Computed values

SrCaAgSi3 [Fmmm] by DFT (r2SCAN) -> elastic constant (C11) 173 GPa, elastic constant (C12) 22.7 GPa, elastic constant (C13) 43.7 GPa, elastic constant (C22) 96.0 GPa, elastic constant (C23) 20.0 GPa, elastic constant (C33) 175 GPa
SrIr4In6 [I-42m] by DFT (r2SCAN) -> mean Bader charge (Sr) 1.39 e, mean Bader charge (Ir) -1.12 e, mean Bader charge (In) 0.52 e
NaNi(SO$_4$)F [C2/c, monoclinic] by r2SCAN+U -> bulk over shear modulus 2.12, longitudinal sound speed 5.83 km/s, transverse sound speed 3.14 km/s, mean sound speed 3.50 km/s, Debye temperature 464 K, minimum lattice thermal conductivity 1.3 W/(m K)
WFe$_4$Ge [Imma, orthorhombic] by DFT (r2SCAN) -> plasma frequency 2.36 eV, rms Fermi velocity 2.30 ×10⁵ m/s, resistivity times mean free path 22.2 ×10⁻¹⁶ Ω m², lowest plasma frequency 1.68 eV, highest plasma frequency 2.97 eV, resistivity times mean free path along best axis 15.5 ×10⁻¹⁶ Ω m²
KLa2CuS4 [Cmcm] by r2SCAN+rVV10 -> electron mass (along a) 0.43 m_e, electron mass (along b) 0.94 m_e, electron mass (along c) 2.7 m_e
LaNi5Ge2 [Immm] by DFT (r2SCAN) -> elastic constant (C11) 195 GPa, elastic constant (C12) 97.9 GPa, elastic constant (C13) 111 GPa, elastic constant (C22) 262 GPa, elastic constant (C23) 84.1 GPa, elastic constant (C33) 245 GPa
RhPd$_3$Pt$_3$ [R$\bar{3}$, rhombohedral] by DFT (r2SCAN) -> states at the Fermi level per eV per atom of its element (Rh 4d) 1.38, states at the Fermi level per eV per atom of its element (Pd 4d) 0.95, states at the Fermi level per eV per atom of its element (Pt 5d) 1.15
Gd$_3$Mg$_3$TlIn$_2$ [P$\bar{6}$2m, hexagonal] by DFT (r2SCAN) -> electrons per atom (filled shells, Tl 6p) 3.3, band centre from the Fermi level (filled shells, Tl 6p) -2.16 eV, electrons per atom (filled shells, In 5s) 1.3, band centre from the Fermi level (filled shells, In 5s) -5.80 eV, electrons per atom (filled shells, In 5p) 2.9, band centre from the Fermi level (filled shells, In 5p) -1.70 eV
Ba$_7$Ti$_2$Nb$_4$O$_{21}$ [R$\bar{3}$m, rhombohedral] by DFT (r2SCAN) -> field gradient Vzz (Ti) 2.87 ×10²¹ V/m², field gradient's asymmetry (Ti) 0.00, quadrupole coupling size (Ti) 17.1 MHz, highest NQR line (Ti) 3.67 MHz
RbNa$_2$PSe$_4$ [P$\bar{4}$2$_1$c, tetragonal] by r2SCAN+rVV10 -> distance to the next valence band 0.10 eV
Rb2MnBr3Cl [Ama2] by r2SCAN+U+rVV10 -> electron mass (along c) 0.38 m_e, electron mass (along a) 0.38 m_e, electron mass (along b) 0.40 m_e
V$_{15}$Mn [Cmmm, orthorhombic] by DFT (r2SCAN) -> plasma frequency 5.26 eV, rms Fermi velocity 3.25 ×10⁵ m/s, resistivity times mean free path 6.32 ×10⁻¹⁶ Ω m², lowest plasma frequency 4.13 eV, highest plasma frequency 6.45 eV, resistivity times mean free path along best axis 4.18 ×10⁻¹⁶ Ω m²
La$_2$CuAu$_4$Al$_3$ [P$\bar{4}$m2, tetragonal] by DFT (r2SCAN) -> reflectance (450 nm) 52 %, reflectance (550 nm) 56 %, reflectance (633 nm) 57 %, reflectance (650 nm) 58 %
CdSb$_2$O$_6$ [P$\bar{3}$1m, trigonal] by DFT (r2SCAN) -> shear modulus 54.3 GPa, Young's modulus 143 GPa, Poisson ratio 0.31, density 6.49 g/cm³, hydrostatic bulk modulus 115 GPa, universal anisotropy index 0.86
C$_{15}$H$_{15}$Cl$_2$N$_3$O$_4$ [P$\bar{1}$, triclinic] by r2SCAN+rVV10 -> hole mass (at 20° from the normal to the ac plane) 13 m_e, hole mass (at 18° from [110]) 40 m_e
Ca$_3$CuSn$_3$ [C2/m, monoclinic] by DFT (r2SCAN) -> mean Bader charge (Ca) 1.37 e, mean Bader charge (Cu) -0.53 e, mean Bader charge (Sn) -1.19 e
CsCu$_3$TiSe$_4$ [P2$_1$/m, monoclinic] by r2SCAN+rVV10 -> theoretical least direct gap slope with log volume 0.93 eV, hydrostatic bulk modulus 25.8 GPa
C12H11NO3S2 [P-1] by r2SCAN+rVV10 shifted to the HSE06 gap -> refractive index at long wavelengths 2.07, electronic permittivity 4.28, refractive index at 589 nm 2.51, birefringence at long wavelengths 0.657, birefringence at 589 nm 1.139, onset of direct absorption at 1 per μm 1.87 eV
Ba2SrNp3N8 [R3m], 237Np Mössbauer spectrum by DFT (r2SCAN) -> isomer shift against NpAl2 (Np) -45 mm/s
CsSnI$_2$Cl [Cm, monoclinic] by r2SCAN+rVV10 -> theoretical band gap 0.46 eV
RbNbOI4 [C2] by r2SCAN+rVV10 shifted to the HSE06 gap -> theoretical onset above band gap 0.24 eV, onset of direct absorption at 10 per μm 1.99 eV, efficiency of an ideal solar cell 0.5 μm thick by direct absorption 23.7 %
Ti2NiPtSn2 [Pm] by DFT (r2SCAN) -> electron mass (at 4° from the normal to the bc plane) 0.81 m_e, electron mass (along b) 1.3 m_e, electron mass (at 4° from c) 1.8 m_e
K$_4$BiSc$_3$O$_8$ [R$\bar{3}$m, rhombohedral] by DFT (r2SCAN) -> energy above hull 62 meV/atom, cohesive energy 5.11 eV/atom, density 4.46 g/cm³, formation energy with spin-orbit coupling -2.551 eV/atom
BaP$_2$ [P2$_1$/c, monoclinic] by r2SCAN+rVV10 shifted to the HSE06 gap -> refractive index at 589 nm (nearly perpendicular to the bc plane) 3.35, refractive index at 589 nm (along b) 3.77, refractive index at 589 nm (at 5° from c) 3.82
Ag$_2$BeSnSe$_4$ [I$\bar{4}$, tetragonal] by r2SCAN+rVV10 -> hole mass (in the ab plane) 0.93 m_e, hole mass (along c) 0.65 m_e
AuO [C2/c, monoclinic] by DFT (r2SCAN) -> elastic constant (C46) -6.2 GPa
C$_{16}$H$_{16}$N$_2$O$_3$S [P$\bar{1}$, triclinic] by r2SCAN+rVV10 shifted to the HSE06 gap -> onset of direct absorption at 1 per μm 3.32 eV, theoretical onset above band gap 0.00 eV, onset of direct absorption at 10 per μm 3.53 eV, direct absorption at 589 nm 0.00 per μm, efficiency of an ideal solar cell 0.5 μm thick by direct absorption 2.1 %
ScHfIrPd [F$\bar{4}$3m, cubic] by DFT (r2SCAN) -> electrons per atom (filled shells, Pd 4d) 9.2, band centre from the Fermi level (filled shells, Pd 4d) -3.99 eV
CaNp$_4$O$_{12}$ [C2/m, monoclinic] by DFT (r2SCAN) -> nearest neighbours (Np–O) 1.93 Å, nearest neighbours (Ca–O) 2.43 Å
YCoIn$_2$ [Cmcm, orthorhombic] by DFT (r2SCAN) -> magnetic moment 0.00 μB per atom
SrRhGa11 [C2/m] by DFT (r2SCAN) -> mean Bader basin volume (Sr) 19.7 Å³, mean Bader basin volume (Rh) 19.1 Å³, mean Bader basin volume (Ga) 18.3 Å³
Tb$_3$Ru$_2$Ge$_3$ [Cmcm, orthorhombic], 99Ru Mössbauer spectrum by DFT (r2SCAN) -> isomer shift against Ru metal (Ru) -0.39 mm/s, quadrupole coupling (Ru) -0.44 mm/s, field gradient Vzz (Ru) -5.72 ×10²¹ V/m², field gradient's asymmetry (Ru) 0.49